Within r2SCAN+U, Mg2FeTaO6 in R3 is found to have a first-order pressure coefficient of the electronic gap of 6.0 meV/GPa, a theoretical band-gap deformation potential dE_g/d ln V of -1.07 eV, a theoretical hydrostatic deformation potential of the lowest direct gap (dE/d ln V) of -1.29 eV, a logarithmic volume derivative of the magnetic moment of 0.04 and a modulus of hydrostatic compression of 179 GPa.
CeAgBiS4 in Imma was studied in r2SCAN+rVV10, where its theoretical energy gap equals 0.84 eV.
La2HfRh4As3 in P-4m2 was studied in r2SCAN, where its atomic volume equals 19.1 Å^3/atom.
Within r2SCAN, Y2ScPt2In3 in Amm2 is found to have a ΔHf of -0.97 eV per atom.